Calculated properties

## tetragonal Hf₂Ge in I4/mcm
r2SCAN+rVV10 results
density of states N(E) averaged over approximately E_F ± 0.4 eV: 0.380 states/eV per atom

## L12 MgPt₃, neutral antisite Pt on the Mg sublattice (Pt_Mg), calculated in a cell of 32 atoms
HSEsol results
density of states N(E) averaged over approximately E_F ± 0.4 eV: 0.657 states/eV per atom

## orthorhombic In₂AlGaNAs₃ in Aem2
r2SCAN results
density of states N(E) averaged over approximately E_F ± 0.4 eV: 0.046 states/eV per atom
alloy formation enthalpy from the Pmm2 parent compounds In₂Al₂NAs₃ and In₂Ga₂NAs₃: 1.194 meV/atom

## monoclinic TiSnS₂Se₂ in Cm
mBEEF results
remark: doubtful: the average over energy may be far from the value at the Fermi level itself, and can even change the other way
density of states N(E) averaged over approximately E_F ± 0.4 eV: 0.155 states/eV per atom

## tetragonal Ru₆CoCuAl₈ in P4/mmm, Co-site Fe (Fe_Co), substituted fraction x = 1/4
r2SCAN results
density of states N(E) averaged over approximately E_F ± 0.4 eV: 0.482 states/eV per atom
DOS spin polarization near E_F: -7.28 %
maximum local spin moment: 2.945 Bohr magnetons

## cubic FeNbF₆ in Fm3̄m
TASK results
density of states N(E) averaged over approximately E_F ± 0.4 eV: 0.575 states/eV per atom
DOS spin polarization near E_F: -100 %
maximum local spin moment: 3.958 Bohr magnetons

## hexagonal Mo₂Ga₂C in P6₃/mmc, Ga-site Ge (Ge_Ga), substituted fraction x = 1/16
r2SCAN+SOC results
density of states N(E) averaged over approximately E_F ± 0.4 eV: 0.391 states/eV per atom

## Zr4C2SbS in P-6m2, Hf substituting for Zr (site 1 of 2), 1 in 16
AM05 results
density of states N(E) averaged over approximately E_F ± 0.4 eV: 0.386 states/eV per atom

## monoclinic LuGe in P2₁/m
r2SCAN results
density of states N(E) averaged over approximately E_F ± 0.4 eV: 0.403 states/eV per atom
VRH shear modulus G: 60.45 GPa
Hill Young's modulus E_H: 148.4 GPa
VRH Poisson's ratio: 0.228
longitudinal sound velocity v_l (polycrystalline): 4.181 km/s
aggregate shear-wave velocity V_S: 2.482 km/s

## trigonal TaMoSi₂C₄ in P3m1
LDA results
density of states N(E) averaged over approximately E_F ± 0.4 eV: 0.385 states/eV per atom

## beta-Nb₂C
HSE06 results
density of states N(E) averaged over approximately E_F ± 0.4 eV: 0.305 states/eV per atom

## Sr2CaRuO6 in P21/c, Bi substituting for Ru, 1 in 4
r2SCAN results
density of states N(E) averaged over approximately E_F ± 0.4 eV: 0.266 states/eV per atom
DOS spin polarization near E_F: 94.82 %
net spin magnetic moment per cell: 5 Bohr magnetons
maximum local spin moment: 1.014 Bohr magnetons

## Sc4IrNi2Zn in R-3m
HSE06 results
density of states N(E) averaged over approximately E_F ± 0.4 eV: 0.438 states/eV per atom

## tetragonal La₂ZrPd₉ in P4/mmm, neutral Pd monovacancy (V_Pd) (site 4 of 4), calculated in a cell of 24 atoms
OFR2 results
density of states N(E) averaged over approximately E_F ± 0.4 eV: 0.231 states/eV per atom

## tetragonal Sc₄CNO₂ in I4/mmm, Sc-site Bi (Bi_Sc) (next to 1 C, 1 N and 4 O), substituted fraction x = 1/16
MS2 results
density of states N(E) averaged over approximately E_F ± 0.4 eV: 0.231 states/eV per atom

## D019 YAl3 in P63/mmc
r2SCAN results
density of states N(E) averaged over approximately E_F ± 0.4 eV: 0.307 states/eV per atom